- β-Si3N4(0001) with 6.0 NH2/nm² and 6.0 NH/nm², band of the antisymmetric N-H stretch of hydrogen-bonded NH2 bonded to Si (one mode per cell) at the reacting site after the step N-H* + N-Hf(NH2)3* → (N)2Hf(NH2)2* + NH3 (earlier: HfCl4 binds at N-H and loses Cl as HCl, then NH3 replaces the grafted group's Cl with NH2, releasing HCl (three times)), 1.5 nm² cell: rev-vdW-DF2 (remark: the product may have lower forms) average interatomic distance in the bonds that stretch 1.026 Å
- α-cristobalite SiO2(101) with 4.9 single silanols per nm², band of the Si-O stretch of O bonded to Hf and Si (mixed with the Hf-O stretch of O bonded to Hf and Si; one mode per cell) at the reacting site after the step O-HfCl3* + H2Se → O-HfCl2(SeH)* + HCl (earlier: HfCl4 binds at O-H and loses Cl as HCl), 1.6 nm² cell: rev-vdW-DF2 (remark: the product may have lower forms) average interatomic distance in the bonds that stretch 1.629 Å